Within DFT-PBEsol, tetragonal ScAu2 (#139) is found to have a phonon-limited in-plane resistivity ρ_ab at room temperature of 9.051 micro-ohm cm, a c-axis ρ_e-ph at room temperature of 10.88 micro-ohm cm, an electron-phonon coupling strength λ of 0.160 and an electron mean free path (EMFP) at room temperature of 17.36 nm.